Simulation summary

Crystal & Symmetry & Case & measured & Functional & VBM depth below vacuum [eV] \\
\hline
Ca$_{4}$Y$_{4}$Mn$_{2}$Fe$_{3}$Zr$_{3}$O$_{24}$ & Cc & (010) surface plane & - & DFT-r2SCAN & 4.9 \\
GeSe$_{2}$S & P$\bar{1}$ & (001) surface plane & - & DFT-r2SCAN & 5.9 \\
Ag$_{2}$HgZnF$_{4}$ & I$\bar{4}$2m & (110) surface plane & - & DFT-r2SCAN & 6.0 \\
CuPd$_{2}$F$_{6}$ & P2$_{1}$/c & (10$\bar{3}$) surface plane & - & r²SCAN+rVV10 & 6.6 \\
LiAlTe$_{2}$ & Pna2$_{1}$ & (010) surface plane & - & DFT-r2SCAN & 6.0 \\
Ba$_{2}$ZnAs$_{2}$ & Ibam & (100) surface plane & - & DFT-r2SCAN & 2.7 \\
NaBa2B17C & Cm & (010) surface & - & DFT-r2SCAN & 4.8 \\
KFeTe$_{2}$ & I$\bar{4}$2d & (110) surface plane & - & r²SCAN+rVV10 & 4.5 \\
CsEu$_{2}$F$_{7}$ & C2/m & (20$\bar{1}$) surface plane & - & r²SCAN+rVV10 & 6.2 \\
Ga2V3S6 & P-3m1 & (0001) surface & - & DFT-r2SCAN & 4.0 \\
NiTeO$_{4}$ & P2$_{1}$/c & (011) surface plane & - & r²SCAN+U & 7.6 \\
Ba$_{8}$Mn$_{8}$O$_{21}$ & C2 & (10$\bar{1}$) surface plane & - & DFT-r2SCAN & 3.2 \\
Cs2AgAu & Fm-3m & (110) surface & - & DFT-r2SCAN & 3.0 \\
SrCa$_{2}$Fe$_{6}$As$_{6}$ & C2/m & (20$\bar{1}$) surface plane & - & DFT-r2SCAN & 1.6 \\
Sb$_{2}$Te$_{2}$S & R$\bar{3}$m & (0001) surface plane & - & r²SCAN+rVV10 & 5.0 \\
GeO$_{2}$ & I4$_{1}$/amd & (101) surface plane & - & DFT-r2SCAN & 8.3 \\
CaZnZrS$_{4}$ & P4$_{1}$22 & (110) surface plane & - & DFT-r2SCAN & 6.0 \\
KCuNiF$_{6}$ & P4/nmm & (101) surface plane & - & r²SCAN+U & 8.4 \\
Na4PbO4 & Cmcm & (110) surface & - & DFT-r2SCAN & 4.2 \\
Sn2TeS & R-3m & (10-14) surface & - & r²SCAN+rVV10 & 4.1 \\
TaMoO$_{4}$ & P$\bar{4}$2$_{1}$m & (110) surface plane & - & r²SCAN+U & 5.9 \\
AsTe & P2$_{1}$/c & (100) surface plane & - & r²SCAN+rVV10 & 4.8 \\
C5A3 (Ca$_{5}$Al$_{6}$O$_{14}$) & - & (110) surface plane & - & DFT-r2SCAN & 5.8 \\
Ba3(AsO4)2 & R-3m & (0001) surface & - & DFT-r2SCAN & 4.9 \\
LaAsS & Pnma & (100) surface plane & - & r²SCAN+rVV10 & 5.3 \\
Nb$_{2}$VSe$_{9}$ & P$\bar{1}$ & (010) surface plane & - & r²SCAN+rVV10 & 5.7 \\
Li4AsN3 & Ibca & (112) surface & - & DFT-r2SCAN & 3.5 \\
I-Cu2WS4 & I-42m & (001) surface & - & r²SCAN+D4 & 5.9 \\
SiO$_{2}$ & P2 & (001) surface plane & SiO2 (amorphous): ionisation energy = 9.4 eV & r²SCAN+rVV10 & 8.6 \\
LiH & F$\bar{4}$3m & (110) surface plane & - & r²SCAN+rVV10 & 5.6 \\
BiTaO$_{4}$ & P$\bar{1}$ & (010) surface plane & - & DFT-r2SCAN & 5.8 \\
Cs$_{2}$V$_{2}$Te$_{2}$S & Cmmm & (010) surface plane & - & r²SCAN+rVV10 & 1.1 \\